With optB88-vdW//r2SCAN+rVV10, we obtain for tetrakis(dimethylamido)hafnium adsorbed on a full inhibitor layer of 1,2-ethanedithiol (bound by ethanedithiol → C2H4* + 2 S* + H2; 2.0 per nm²) on bare W(110) (1.48 nm² cell) (remark: not checked against measurements; the inhibitors move aside, over an unknown barrier) a molecular adsorption energy (negative if bound) of -1.11 eV.
With DFT (r2SCAN), we obtain for an O atom (bonded to 2 Ga and 2 Zn; 3.20 Å from the defect) at an O vacancy holding one H (charge +1; as H on metal; the missing O was bonded to 3 Ga and 1 Zn; nearest metals Ga at 1.8 Å, Ga at 2.2 Å, Ga at 2.3 Å, Zn at 2.3 Å and Ga at 2.9 Å) in amorphous oxide with a metal composition of In:Ga:Zn = 1:3:2 (remark: such values missed their lab check; a learned potential made the glass) a NQCC C_Q for ¹⁷O of -2.00 MHz and a quadrupole asymmetry parameter η of 0.47.
With rev-vdW-DF2, we obtain for substitutional S at the Si site 2.1 Å below the Ru/Si-terminated CsCl-type RuSi(110) surface (remark: this method missed its lab check on pure metals) a ΔE for host + H₂S(g) → host with S replacing one Si + H₂(g) + Si(s) of 1.63 eV and an impurity segregation energy, E(this site) − E(same site type 4.2 Å deep) of -0.22 eV.
With HSE06 on r2SCAN+rVV10 geometries, we obtain for wurtzite GaN with La on 8.33% of the cation sites ((0001) film at +1% biaxial strain, one quasi-random Ga44La4N48 cell, lowest unconstrained path found for polarization reversal in 48 formula units) a calculated E_g (at the transition state) of 2.65 eV.
Calculations on the vapor-phase conversion of Co(CO)₂(NO) into CoH(SiHCl₂)(CO)₂(NO) via SiH₂Cl₂ oxidative addition with transition-state theory with Eckart tunneling on ωB97M-V//ωB97X-D3(BJ) (remark: this method missed its lab check on rates; in ωB97M-V at 300 °C it's limited by the product's own Gibbs energy, so only an upper bound; spin-contaminated; part of the path wasn't followed, so the barrier may be higher; overstated, as the saddle lies below the reactants; may be far slower at low pressure; the bond is only partly broken in the product) yield a log₁₀ of the rate coefficient in cm³ molecule⁻¹ s⁻¹ at 100 °C in the high-pressure limit of -9.9, a log₁₀ of the rate coefficient in cm³ molecule⁻¹ s⁻¹ at 200 °C in the high-pressure limit of -10.9, a log₁₀ of the rate coefficient in cm³ molecule⁻¹ s⁻¹ at 300 °C in the high-pressure limit of -11.7 and a log₁₀ of the rate coefficient in cm³ molecule⁻¹ s⁻¹ at 400 °C in the high-pressure limit of -12.3.
With hybrid DFT (HSE06), we obtain for Al on Si's site next to C on Si's site in alpha-quartz SiO2 [P3221] (charge +1, spin 1, about C1 symmetry, nucleus: O with 1 Si at 1.61 Å and 1 Al at 1.69 Å, 3.37 Å from the atom with the most spin) a ¹⁷O isotropic hyperfine coupling constant of -7.13 MHz, a ¹⁷O anisotropic HFCC A_aniso (A∥ = A_iso + 2A_aniso) of -7.97 MHz, a quadrupolar coupling constant χ of oxygen-17 of -3.51 MHz, a η of 0.55, a N↑ − N↓ in the atom's Voronoi cell of 0.098 electrons and an atomic s spin population ρ_s (PAW sphere) of 0.003 electrons.
With hybrid DFT (HSE06), we obtain for a Si dangling bond (backed by two Si and one O) with added F near the interface of La-doped HfO2/SiO2 on Si(001) (depth 0.5 Å in the Si, upper (001) face against SiO₂, interface 1) (remark: one site in one model; the site was built around H, so may be tight; a lower structure may be missing; not checked against measurements) a passivation energy E_pass vs. molecular F₂ (E_F = E_v + E_g/2 of Si, exothermic if negative) of -5.39 eV and an energy of the passivation reaction consuming HF and liberating 1/2 H₂, for a Fermi level in the middle of the Si gap (negative values exothermic) of -2.49 eV.
With DFT (PBEsol), we obtain for the solute Cd on the (100) surface of Ni [Fm-3m] (unreconstructed, with the step along [011], on the vicinal (9 -1 1) surface with terraces 11.0 Å wide, one Cd per 7.3 Å of step, with Cd as an adatom on the terrace) a Cd magnetic moment of 0.0 Bohr magnetons.
With r2SCAN ΔSCF on r2SCAN+rVV10 geometries, we obtain for a surface O atom (bonded to 3 Ti, and to Ti of the adsorbate; 0.1 Å above the adsorbate-free surface's top heavy atom) beside intact adsorbed TiCl4 on O/TiN(111) (1 ML in bulk-continuation N sites, 1/3 of the O present as OH) (surface coverage 1.08 nm⁻²) (remark: its lab check passed, but had no case like this; an idealized termination) an O 1s BE (vs. E_F, one-point calibration to experiment) of 531.27 eV.
With optB88-vdW//rev-vdW-DF2, we obtain for CH₂NH* → CH₂* + NH* on the Si-terminated TiSi(210) surface (b < c < a) (remark: not checked against measurements) a reaction energy with each species adsorbed separately of -1.09 eV.
Calculations on an In atom (bonded to 5 O; 3.86 Å from the defect) at an O vacancy (charge +2; the missing O was bonded to 2 In and 1 Ga; nearest metals In at 1.9 Å, In at 2.5 Å, Ga at 2.7 Å, Ga at 3.4 Å and In at 3.8 Å) in low-density amorphous structure of InGaZnO₄ at 4.75 grams per cubic centimetre with HSE06 on r2SCAN geometries (remark: such values missed their lab check, which had only other elements; a learned potential made the glass) yield a quadrupole coupling constant C_Q of ¹¹⁵In of -222 MHz.
With RPBE, we obtain for Si substituting for Ti at the coincidence interface of C54 TiSi2(001) with Si-terminated 3C-SiC(111) (1 antisite/0.59 nm², supercell matching 3:7 surface cells, rotation θ = 10.7°, ε(SiC) = 1.6%, 1%, with a < b < c) (remark: the same calculation in r2SCAN missed its lab check; an idealized interface, with no sites tried inside the SiC) a Rice–Wang cohesion change ΔW_sep per antisite atom on the TiSi₂ fracture surface (negative means embrittling, positive means strengthening) of -0.62 eV.
With optB88-vdW//rev-vdW-DF2, we obtain for Al(CH3)2F adsorbed on Al-terminated γ-TiAl(110) (remark: the same calculation in rev-vdW-DF2 missed its lab check on binding energies) a harmonic ΔG_ads at 200 °C, 10 Pa of 0.00 eV, a harmonic ΔG_ads at 300 °C, 10 Pa of 0.29 eV and a harmonic ΔG_ads at 400 °C, 10 Pa of 0.57 eV.
With LAK + defect scattering theory, we obtain for Ru-site Ti in Al1 Ru1 [#221] (remark: not checked against measurements; may not be converged with the cell's size) a residual resistivity per atomic percent in the dilute limit of 7.35 μΩ cm per at.%.
With hybrid DFT (HSE06), we obtain for fluorite-type AuGa₂ (remark: not checked against measurements) a ballistic conductance per unit area across the (001) plane of 0.702 ×10¹⁵ S/m², a ballistic conductance per unit area across the (110) plane of 0.709 ×10¹⁵ S/m², a ballistic conductance per unit area across the (111) plane of 0.736 ×10¹⁵ S/m² and a ⟨G/A⟩ in the ballistic limit, averaged over all plane normals of 0.717 ×10¹⁵ S/m².
With harmonic transition-state theory on rev-vdW-DF2, we obtain for the surface reaction Rh(CH₃NC(CH₃)NCH₂)(CO)₂(ads) → Rh(CO)₂(ads) + CH₃NC(CH₃)NCH₂(ads) on RhAl(110) with mixed Al/Rh termination (remark: this method missed its lab check on barriers) a log10 of the forward rate constant in s⁻¹ at 200 °C of 10.2, a log10 of the forward rate constant in s⁻¹ at 300 °C of 10.6, a log10 of the forward rate constant in s⁻¹ at 400 °C of 10.9 and a log10 k_b (s⁻¹ per site, unit coverages) at 300 °C of 4.1.